{"compound": "Al4 C6 Zr3", "space_group": "R-3m", "method": "r2SCAN meta-GGA", "E_form [eV per atom]": -0.58}
{"compound": "α-gallium nitride", "system": "v_Ga–Ca_Ga complex", "method": "HSE06 hybrid DFT", "remark": "the host may rearrange around Ca_Ga–v_Ga(0); Ca_Ga–v_Ga can rearrange into a lower defect", "complex binding energy (Ca_Ga′ + v_Ga• ⇌ (Ca_Ga–v_Ga)×, energy cost of separating the pair) [eV]": 1.85}
{"compound": "Hf3 O8 Ti1", "space_group": "P-1", "system": "v_O, site 2i at 0.43 0.66 0.92", "method": "r2SCAN with HSE06 band edges", "remark": "further charges may be stable", "(+1/+2) level relative to the valence band maximum [eV]": 3.70, "(+1/+2) level's depth below the conduction band minimum [eV]": 0.89, "(0/+1) level relative to the valence band maximum [eV]": 3.98, "(0/+1) level's depth below the conduction band minimum [eV]": 0.61}
{"compound": "4H-silicon carbide", "system": "Li_Si, site 2a at 0 0 0", "method": "HSE06 hybrid DFT", "free-to-bound emission linewidth at 300 K (electron capture in charge state -1) [eV]": 0.36}